Simulation summary

| formula | space group | functional | remark | surface energy [J/m2] |
|---|---|---|---|---|
| NaAg4Ga2(111) slab | P42/mnm, #136 | r²SCAN | - | 0.79 |
| BiScO4(100) slab | I41md, #109 | r²SCAN | may be polar | 1.24 |
| Tb3Ga8(114) slab | C2/m, #12 | r²SCAN | - | 0.91 |
| Li2Pt2Sn(2-10) slab | P-1, #2 | r2SCAN+rVV10 | - | 1.16 |